[DFT-PBEsol] SiO2 (amorphous, surface OH: 4.1 nm⁻²), band of the Si-O stretch of OH bonded to Si (mixed with the motion of the slab's own bonds; bend of OH bonded to Si; the higher in wavenumber of 2 such; 3 modes per cell) at the reacting site after the step O-H* + O-MoCl4* → (O)2MoCl3* + HCl (earlier: MoCl5 binds at O-H and loses Cl as HCl), cell area 1.5 nm² (remark: one small patch, and a learned potential made the glass; the product may have lower forms): average length of the stretching bonds = 1.618 angstrom